Computed values

With HSE06 + Boltzmann transport with a constant relaxation time, we obtain for HfSb<sub>2</sub> in P4/nmm, no. 129 (DFT-r2SCAN optimised crystal structure) (remark: the same calculation in r2SCAN missed its lab check on Hall coefficients for a constant mean free path; may not be converged; so anisotropic that a polycrystal's value can lie far from the mean) an ordinary Hall effect (OHE) coefficient in a weak a-axis magnetic field at 295 K (negative for electrons) of -3.28 ×10⁻¹⁰ m³/C, a normal Hall coefficient at 295 K in a weak magnetic field parallel to c (negative for n-type conduction) of 0.748 ×10⁻¹⁰ m³/C and an orientationally averaged weak-field ordinary Hall coefficient at 295 K of -1.94 ×10⁻¹⁰ m³/C.